## HfZrO4 (P2/c)
PET-OMAD-S (machine-learned potential) results
shear modulus (VRH average): 20.84 GPa
E_Hill: 60.18 GPa
Poisson's ratio (Voigt–Reuss–Hill average): 0.444
vL (polycrystal): 5.586 km/s
shear sound speed (polycrystalline): 1.776 km/s
θD from the mean sound velocity: 249.9 K

## AsSeBr (P2_1/m)
PET-MAD-S 1.6+D3(BJ) (machine-learned potential) results
shear modulus (VRH average): 9.32 GPa
E_Hill: 23.96 GPa
Poisson's ratio (Voigt–Reuss–Hill average): 0.286

## CsNbOBrCl3 (P1)
PET-OMAD-S (machine-learned potential) results
shear modulus (VRH average): 6.50 GPa
E_Hill: 15.71 GPa
Poisson's ratio (Voigt–Reuss–Hill average): 0.208
vL (polycrystal): 2.224 km/s
shear sound speed (polycrystalline): 1.350 km/s
θD from the mean sound velocity: 145.4 K

## YScGe2O7 (C2)
SevenNet-0+D3(BJ) (machine-learned potential) results
shear modulus (VRH average): 37.29 GPa
E_Hill: 101.6 GPa
Poisson's ratio (Voigt–Reuss–Hill average): 0.363
vL (polycrystal): 6.235 km/s
shear sound speed (polycrystalline): 2.894 km/s
θD from the mean sound velocity: 410.0 K

## Zn2Sn2Bi3As (C2)
PET-MAD-S 1.6 (machine-learned potential) results
shear modulus (VRH average): 21.13 GPa
E_Hill: 54.33 GPa
frequency of the highest optical mode at Γ in the computed cell: 220.3 cm^-1
Poisson's ratio (Voigt–Reuss–Hill average): 0.286
vL (polycrystal): 3.189 km/s
shear sound speed (polycrystalline): 1.746 km/s

## ZnCu2GeTeSe3 (Cm)
PBEsol results
shear modulus (VRH average): 27.00 GPa
E_Hill: 71.21 GPa
Poisson's ratio (Voigt–Reuss–Hill average): 0.319
vL (polycrystal): 4.191 km/s
shear sound speed (polycrystalline): 2.162 km/s
θD from the mean sound velocity: 254.8 K

## MgTaCu2 (P4/mmm)
MACE-MPA-0 (machine-learned potential) results
shear modulus (VRH average): 45.25 GPa
E_Hill: 119.7 GPa
elastic constant C11: 156.1 GPa
elastic constant C12: 80.84 GPa
elastic constant C13: 99.13 GPa
elastic constant C33: 139.8 GPa

## ordered PbGe3.5Si1.5 (P3m1)
PET-OMat-S (machine-learned potential) results
shear modulus (VRH average): 28.84 GPa
E_Hill: 72.74 GPa
elastic constant C11: 89.74 GPa
elastic constant C12: 31.09 GPa
elastic constant C13: 27.72 GPa
elastic constant C33: 104.7 GPa

## ZrCuNi3Ga (R3m)
PET-OMat-S (machine-learned potential) results
shear modulus (VRH average): 55.92 GPa
E_Hill: 149.6 GPa
frequency of the highest optical mode at Γ in the computed cell: 368.6 cm^-1
Poisson's ratio (Voigt–Reuss–Hill average): 0.338
vL (polycrystal): 5.225 km/s
shear sound speed (polycrystalline): 2.587 km/s

## AgHgAlTe3 (Cm)
PBEsol results
shear modulus (VRH average): 15.75 GPa
E_Hill: 42.44 GPa
Poisson's ratio (Voigt–Reuss–Hill average): 0.348
vL (polycrystal): 3.265 km/s
shear sound speed (polycrystalline): 1.577 km/s
θD from the mean sound velocity: 167.3 K

## Rb3BiF6 (R3)
SevenNet-l3i5 (machine-learned potential) results
shear modulus (VRH average): 10.26 GPa
E_Hill: 27.05 GPa
elastic constant C11: 45.53 GPa
elastic constant C12: 23.91 GPa
elastic constant C13: 17.37 GPa
elastic constant C33: 26.50 GPa

## Sr2K3TlO4 (Cm)
MACE-MPA-0+D3(BJ) (machine-learned potential) results
shear modulus (VRH average): 16.55 GPa
E_Hill: 41.93 GPa
frequency of the highest optical mode at Γ in the computed cell: 400.2 cm^-1
mixing energy relative to SrTl2O2 and SrK2O2 in the R-3m structure: -94.38 meV atom⁻¹
Poisson's ratio (Voigt–Reuss–Hill average): 0.267
vL (polycrystal): 3.432 km/s

## ordered Hf5Zn0.5Cd0.5 (I4/mmm)
PET-OMat-S (machine-learned potential) results
shear modulus (VRH average): 41.47 GPa
E_Hill: 108.8 GPa
frequency of the highest optical mode at Γ in the computed cell: 147.1 cm^-1
mixing energy relative to Hf5Zn and Hf5Cd in the P4/mmm structure: 15.34 meV atom⁻¹
Poisson's ratio (Voigt–Reuss–Hill average): 0.311
vL (polycrystal): 3.475 km/s

## Y2NiMg (P4/mmm)
MACE-MPA-0 (machine-learned potential) results
shear modulus (VRH average): 25.21 GPa
E_Hill: 64.90 GPa
elastic constant C11: 90.05 GPa
elastic constant C12: 34.67 GPa
elastic constant C13: 39.03 GPa
elastic constant C33: 59.36 GPa

## In2AlGaO6 (Cm)
SevenNet-0+D3(BJ) (machine-learned potential) results
shear modulus (VRH average): 40.28 GPa
E_Hill: 101.6 GPa
frequency of the highest optical mode at Γ in the computed cell: 754.8 cm^-1
mixing energy relative to InAlO3 and InGaO3 in the Cmc21 structure: 1.501 meV atom⁻¹
Poisson's ratio (Voigt–Reuss–Hill average): 0.262

## ordered Rb1.5K0.5S (P-4m2)
PET-OMat-S (machine-learned potential) results
shear modulus (VRH average): 7.14 GPa
E_Hill: 18.67 GPa
elastic constant C11: 25.21 GPa
elastic constant C12: 13.83 GPa
elastic constant C13: 9.32 GPa
elastic constant C33: 29.74 GPa